compound  functional  remark  result
Pd(111)/K2NiF4-type Sr2TiO4(001) stack  r2SCAN+rVV10  this method failed a lab check: a work of adhesion's change between two substrates  work of separation 1.12 J/m²; work of adhesion (at most twice the metal's surface energy) 1.12 J/m²; contact angle 114 degrees
ZrTe(10-11) (P-6m2)/CdSe(110) (F-43m)  r2SCAN+rVV10 with HSE06 band edges  this method failed a lab check: a barrier's change between two metals on one substrate  electron barrier -0.05 eV; hole barrier 1.44 eV
Ta2Se(001) (P4/nmm) on a PbS(100) (Fm-3m) substrate  r2SCAN+rVV10  this method failed a lab check: work of separation  work of separation 0.43 J/m²
MoTe2(0001) (P63/mmc) deposited on Li2CeN2(0001) (P-3m1)  r2SCAN+rVV10 with HSE06 band edges  -  valence offset (film less substrate) -0.44 eV; conduction offset (film less substrate) -1.91 eV
ZrB12/6H-SiC(000-1) interface  r2SCAN with HSE06 band edges  this method failed its lab check  electron barrier 1.48 eV; hole barrier 1.43 eV
CuInTe2(103) (I-42d) on an AgAlTe2(103) (I-42d) substrate, coincidence cell 2  r2SCAN+rVV10  -  work of separation 1.22 J/m²; shortest distance across 2.60 Å; interface dipole -0.44 eV
monolayer SnO on 1T-TaS2  r2SCAN+rVV10  -  unrelaxed work of separation 0.243 J/m²; spacing 3.472 Å; work function of the contact 5.190 eV; change of vacuum level on adding the sheet -0.304 eV
Ta2Si/Si(001) interface, with interfacial Er  r²SCAN  -  interface energy 1.04 J/m²
crystalline NiRu deposited on amorphous HfO2, with 2 O/nm² at the interface  r²SCAN  a learned potential made the glass; this method failed its lab check  effective work function 5.018 eV
PdSi/Si(110) interface, with interfacial Be  r2SCAN with HSE06 band edges  this method failed its lab check  electron barrier 0.61 eV; hole barrier 0.51 eV
crystalline Cu3Ir on amorphous Al2O3 with 7 O/nm² between them  r2SCAN with HSE06 band edges  a learned potential made the glass; doubtful  hole barrier 1.918 eV
crystalline Pt deposited on amorphous HfSiO4, with 7 O/nm² at the interface  r²SCAN  a learned potential made the glass  work function of the parted electrode 6.494 eV; unrelaxed work of separation 1.006 J/m²
ZrO2(001) (P42/nmc) on a CaWO4(001) (I41/a) substrate  r2SCAN+rVV10  -  work of separation 2.11 J/m²; shortest distance across 2.27 Å; interface dipole 0.05 eV
Ia-3 Lu2O3(110) on Fm-3m HfO2(110)  r2SCAN+rVV10  -  work of separation 3.53 J/m²; shortest distance across 2.06 Å; interface dipole -0.81 eV
VSi2 on Si(110)  r²SCAN  -  interface energy 1.62 J/m²
Rb2TeCl6(100) (Fm-3m) deposited on Ba2ZnBi2(010) (Ibam)  r2SCAN+rVV10 with HSE06 band edges  -  valence offset (film less substrate) -3.36 eV; conduction offset (film less substrate) -0.31 eV
Pt(111)/rutile-type SnO2(110) stack  r2SCAN+rVV10  this method failed a lab check: a work of adhesion's change between two substrates  work of separation 1.66 J/m²; work of adhesion (at most twice the metal's surface energy) 1.66 J/m²; contact angle 102 degrees
Fd-3m LaRu2(100) on Amm2 BaTiO3(100)  r2SCAN+rVV10 with HSE06 band edges  this method failed a lab check: a barrier's change between two metals on one substrate  electron barrier 0.17 eV; hole barrier 3.35 eV
TiAl2/InAs(001) interface  r²SCAN  -  interface energy 0.85 J/m²
Al0.9375Ga0.0625As0.9375Sb0.0625/AlGaAs (Al fraction 0.25) heterojunction on a (110) GaAs substrate  HSE06 with spin–orbit coupling  -  electron barrier from the first layer into the second 0.089 eV; hole barrier from the first layer into the second -0.233 eV; theoretical first layer's gap 1.769 eV; theoretical second layer's gap 1.624 eV
MgGeN2(010) (Pna21) on a Na2Te(110) (Fm-3m) substrate  r2SCAN+rVV10  -  work of separation 0.56 J/m²; shortest distance across 2.44 Å; interface dipole 0.09 eV
2L-Li2TeO3  r2SCAN+rVV10  -  work of separation 0.281 J/m²; shear stiffness 40.9 GPa/nm; gap between the layers' outermost nuclei 2.315 Å
ZrCu5 on AlGaSb2(001)  r²SCAN  -  interface energy 0.58 J/m²
Ca3VN3(010) (Cmcm) on a RuP2(010) (Pnnm) substrate  r2SCAN+rVV10  -  work of separation 1.00 J/m²; shortest distance across 2.85 Å; interface dipole -2.63 eV